First-principles data

crystal; case; functional; work function Φ of the adsorbate/substrate system [eV]
(0001) face of ruthenium with 25% of its hcp hollows filled by oxygen in a 2×2 superstructure; intact adsorbed NO, coverage 0.99 per nm²; r2SCAN on r2SCAN+rVV10 geometries; 5.26